Calculated properties

With r²SCAN+rVV10, we obtain for K3Sn5Cl3F10 [Cmcm] an electron m* (∥ c) of 0.67 m_0, an electron effective mass along a of 0.79 m_0 and a b-axis electron effective mass of 5.4 m_0.
With r2SCAN, we obtain for monoclinic ordered K1.5Li0.5PuO3 [C2/m, #12] an electron effective mass along a of 4.3 m_0.
With r²SCAN+rVV10, we obtain for monoclinic As1 Rb1 S4 Sr1 [P21/m, #11] a b-axis electron effective mass of 0.51 m_0, a me* at 7° from the ab-plane normal of 1.3 m_0 and an electron effective mass at 7° from the a axis of 1.8 m_0.
With r²SCAN+rVV10, we obtain for monoclinic Fe1 Rb1 Se3 Zr1 [P21/m, #11] a b-axis electron effective mass of 0.35 m_0, an electron effective mass along a of 3.6 m_0 and a me* (⊥ ab) of 44 m_0.
With r²SCAN+rVV10, we obtain for monoclinic H4 Na2 O6 Po1 [C2/c, #15] an electron effective mass along a of 0.65 m_0, a me* (⊥ ab) of 0.68 m_0 and a b-axis electron effective mass of 0.71 m_0.
With r²SCAN+rVV10, we obtain for monoclinic Br1 Cl1 S1 Sn2 [P2/c, #13] a me* at 3° from [101] of 0.24 m_0, a b-axis electron effective mass of 0.38 m_0 and a me* at 6° from [10−1] of 0.57 m_0.
With r²SCAN+rVV10, we obtain for C8H14CdCl2N6O2 [P-1] an electron effective mass me* (9° off the b-axis) of 2.2 m_0 and an effective mass of electrons at an angle of 10° to the normal of the (100) plane of 5.2 m_0.
Calculations on hexagonal Nb4 O11 Sr1 [P6322, #182] with r2SCAN yield a conduction-band effective mass parallel to the ab plane of 9.6 m_0 and an electron m* (∥ c) of 1.2 m_0.